Relaxed structures from a DFT study of Zn at the Σ13 (431)[-111] symmetric tilt grain boundary in fcc Cu

They can include metastable forms and reference structures, such as a clean host or a free molecule. Learned potentials proposed many of the starting structures, and made any amorphous part.

A bicrystal and its third vector (Cu203Zn), relaxed in r2SCAN:
204
Lattice="8.2576 5.2632 -0.0022 -2.0644 10.5264 -0.0016 -0.0038 -0.0045 24.4355" pbc="T T T"
Cu -0.003 1.454 0.002
Cu 4.104 2.831 0.001
Cu 1.801 4.195 0.002
Cu 4.057 5.26 -0.001
Cu 2.061 6.715 0.002
Cu -0.024 8.096 0.003
Cu 6.17 8.096 0
Cu 3.866 9.458 0.002
Cu -0.074 10.525 -0.003
Cu 6.12 10.525 -0.001
Cu 4.125 11.979 -0.002
Cu 5.93 14.722 0.002
Cu 0.02 5.762 1.17
Cu 6.215 5.762 1.168
Cu 2.084 11.024 1.166
Cu 2.094 2.025 1.322
Cu 4.159 7.288 1.322
Cu 6.223 12.553 1.322
Cu -0.042 3.345 1.597
Cu 2.022 8.608 1.596
Cu 4.087 13.872 1.591
Cu 4.134 4.701 2.216
Cu 0.004 9.963 2.218
Cu 6.199 9.964 2.216
Cu 0.054 0.9 2.398
Cu 2.118 6.162 2.398
Cu 4.183 11.425 2.393
Cu 0.014 7.597 2.758
Cu 6.208 7.597 2.757
Cu 2.079 12.86 2.753
Cu 2.033 3.755 3.074
Cu 4.097 9.018 3.073
Cu 6.161 14.282 3.074
Cu 0.018 5.147 3.52
Cu 6.212 5.147 3.517
Cu 2.083 10.409 3.518
Cu 2.084 1.336 3.808
Cu 4.148 6.599 3.81
Cu 6.213 11.863 3.809
Cu 0.001 2.73 4.146
Cu 2.065 7.992 4.144
Cu 4.13 13.256 4.137
Cu 4.116 4.134 4.569
Cu -0.013 9.398 4.571
Cu 6.181 9.398 4.57
Cu 0.012 0.305 4.87
Cu 2.076 5.567 4.872
Cu 4.14 10.83 4.865
Cu 0.01 6.985 5.22
Cu 6.204 6.984 5.219
Cu 2.074 12.248 5.215
Cu 2.053 3.135 5.576
Cu 4.118 8.398 5.575
Cu 6.182 13.663 5.574
Cu -0.005 4.544 5.945
Cu 6.188 4.543 5.94
Cu 2.059 9.806 5.941
Cu 4.129 5.978 6.27
Cu 0 11.244 6.267
Cu 6.193 11.244 6.269
Cu 0.006 2.125 6.637
Cu 2.071 7.387 6.635
Cu 4.134 12.651 6.625
Cu 4.112 3.537 6.991
Cu -0.015 8.802 6.992
Cu 6.178 8.801 6.992
Cu 2.048 4.954 7.343
Cu 4.113 10.218 7.338
Cu 6.177 15.484 7.339
Cu 0.008 6.388 7.644
Cu 6.202 6.387 7.642
Cu 2.072 11.65 7.638
Cu 2.057 2.53 8.068
Cu 4.123 7.791 8.063
Cu 6.186 13.059 8.061
Cu -0.026 3.924 8.405
Cu 2.041 9.186 8.4
Cu 4.103 14.451 8.396
Cu 4.106 5.374 8.694
Cu -0.025 10.64 8.692
Cu 6.171 10.64 8.693
Cu 0.026 1.506 9.142
Cu 2.092 6.767 9.139
Cu 4.152 12.033 9.121
Cu 4.105 2.924 9.454
Cu -0.017 8.191 9.451
Cu 6.173 8.188 9.454
Cu 2.004 4.358 9.816
Cu 4.071 9.616 9.807
Cu 6.131 14.889 9.81
Cu -0.007 5.824 10.002
Cu 6.182 5.823 9.998
Cu 2.05 11.079 9.992
Cu 2.099 1.913 10.622
Cu 4.164 7.179 10.615
Cu 6.234 12.451 10.593
Cu -0.038 3.236 10.895
Cu 2.023 8.501 10.89
Cu 4.088 13.777 10.877
Cu 4.094 4.764 11.047
Cu -0.044 10.021 11.047
Cu 6.169 10.023 11.045
Cu 0.246 1.065 12.208
Cu 2.053 3.811 12.217
Cu 0.063 5.265 12.222
Cu 6.243 5.269 12.22
Cu 2.319 6.335 12.209
Cu 0.012 7.694 12.216
Cu 6.205 7.696 12.214
Cu 4.109 9.064 12.217
Cu 2.087 10.528 12.222
Zn 4.367 11.591 12.205
Cu 2.07 12.965 12.212
Cu 6.177 14.333 12.217
Cu 4.09 4.76 13.388
Cu -0.049 10.016 13.392
Cu 6.164 10.018 13.39
Cu -0.042 3.23 13.541
Cu 2.02 8.495 13.546
Cu 4.084 13.771 13.552
Cu 2.094 1.907 13.807
Cu 4.159 7.174 13.815
Cu 6.23 12.445 13.837
Cu -0.015 5.818 14.442
Cu 6.173 5.816 14.442
Cu 2.042 11.073 14.444
Cu 1.997 4.351 14.618
Cu 4.065 9.61 14.628
Cu 6.125 14.883 14.624
Cu 4.099 2.918 14.979
Cu -0.022 8.185 14.987
Cu 6.168 8.182 14.979
Cu 0.019 1.501 15.297
Cu 2.086 6.762 15.299
Cu 4.145 12.027 15.309
Cu 4.098 5.368 15.74
Cu -0.033 10.634 15.74
Cu 6.163 10.634 15.742
Cu -0.032 3.917 16.034
Cu 2.035 9.18 16.04
Cu 4.096 14.444 16.036
Cu 2.051 2.523 16.365
Cu 4.117 7.784 16.37
Cu 6.18 13.052 16.372
Cu 0.001 6.383 16.796
Cu 6.195 6.382 16.794
Cu 2.065 11.645 16.795
Cu 2.04 4.948 17.092
Cu 4.106 10.212 17.096
Cu 6.17 15.478 17.095
Cu 4.105 3.53 17.443
Cu -0.022 8.796 17.446
Cu 6.171 8.795 17.442
Cu 0 2.119 17.802
Cu 2.064 7.38 17.803
Cu 4.128 12.645 17.806
Cu 4.122 5.972 18.165
Cu -0.006 11.238 18.164
Cu 6.186 11.237 18.166
Cu -0.012 4.537 18.494
Cu 6.181 4.536 18.495
Cu 2.052 9.799 18.498
Cu 2.046 3.129 18.858
Cu 4.111 8.392 18.859
Cu 6.175 13.657 18.86
Cu 0.004 6.979 19.219
Cu 6.197 6.978 19.216
Cu 2.068 12.241 19.217
Cu 0.005 0.299 19.568
Cu 2.069 5.561 19.567
Cu 4.134 10.824 19.566
Cu 4.109 4.127 19.865
Cu -0.02 9.392 19.867
Cu 6.174 9.392 19.864
Cu -0.006 2.724 20.293
Cu 2.058 7.986 20.295
Cu 4.123 13.25 20.294
Cu 2.078 1.33 20.626
Cu 4.142 6.593 20.624
Cu 6.206 11.857 20.626
Cu 0.012 5.14 20.919
Cu 6.205 5.14 20.917
Cu 2.076 10.403 20.921
Cu 2.026 3.748 21.36
Cu 4.091 9.011 21.362
Cu 6.154 14.275 21.361
Cu 0.007 7.591 21.681
Cu 6.201 7.591 21.678
Cu 2.072 12.854 21.679
Cu 0.047 0.893 22.041
Cu 2.111 6.156 22.04
Cu 4.176 11.419 22.038
Cu 4.128 4.694 22.217
Cu -0.002 9.957 22.22
Cu 6.192 9.957 22.217
Cu -0.049 3.339 22.843
Cu 2.015 8.601 22.844
Cu 4.08 13.865 22.842
Cu 2.087 2.019 23.113
Cu 4.152 7.281 23.113
Cu 6.216 12.546 23.113
Cu 0.014 5.755 23.269
Cu 6.208 5.755 23.266
Cu 2.078 11.017 23.265

A bicrystal and its third vector (Cu67Zn), relaxed in r2SCAN:
68
Lattice="6.1932 0 -0.0008 2.0644 5.2632 -0.0013 -0.0032 -0.0046 24.4754" pbc="T T T"
Cu 1.977 0.014 -0.002
Cu 6.181 1.467 0
Cu 4.1 2.849 0.003
Cu 1.792 4.206 0.008
Cu 4.139 0.508 1.168
Cu 2.089 2.037 1.323
Cu 6.148 3.353 1.598
Cu 4.127 4.702 2.213
Cu 6.241 0.901 2.394
Cu 4.14 2.338 2.758
Cu 2.03 3.758 3.079
Cu 6.208 5.149 3.518
Cu 2.081 1.337 3.808
Cu 6.193 2.73 4.141
Cu 4.116 4.136 4.57
Cu 6.204 0.306 4.87
Cu 4.138 1.722 5.219
Cu 2.054 3.135 5.576
Cu 6.19 4.543 5.943
Cu 2.067 0.715 6.272
Cu 6.201 2.125 6.631
Cu 4.117 3.537 6.994
Cu 2.053 4.954 7.342
Cu 4.141 1.122 7.646
Cu 2.063 2.527 8.063
Cu 6.175 3.923 8.403
Cu 2.048 0.109 8.7
Cu 6.226 1.504 9.129
Cu 4.118 2.922 9.454
Cu 2.012 4.348 9.813
Cu 4.127 0.552 10.007
Cu 2.114 1.917 10.606
Cu 6.157 3.244 10.891
Cu 4.095 4.751 11.059
Cu 4.158 0.001 12.24
Zn 6.441 1.068 12.234
Cu 4.14 2.435 12.237
Cu 2.044 3.796 12.238
Cu 4.094 4.749 13.417
Cu 6.156 3.241 13.584
Cu 2.112 1.914 13.868
Cu 4.124 0.549 14.47
Cu 2.01 4.346 14.663
Cu 4.115 2.919 15.021
Cu 6.223 1.501 15.346
Cu 2.045 0.106 15.775
Cu 6.173 3.92 16.073
Cu 2.061 2.524 16.412
Cu 4.139 1.118 16.83
Cu 2.05 4.951 17.133
Cu 4.115 3.533 17.481
Cu 6.198 2.122 17.845
Cu 2.064 0.712 18.204
Cu 6.187 4.539 18.533
Cu 2.051 3.131 18.899
Cu 4.136 1.718 19.257
Cu 6.202 0.303 19.606
Cu 4.113 4.132 19.904
Cu 6.19 2.727 20.336
Cu 2.079 1.334 20.667
Cu 6.206 5.145 20.957
Cu 2.027 3.754 21.398
Cu 4.137 2.334 21.719
Cu 6.239 0.898 22.082
Cu 4.126 4.699 22.259
Cu 6.144 3.348 22.882
Cu 2.085 2.033 23.154
Cu 4.135 0.503 23.308
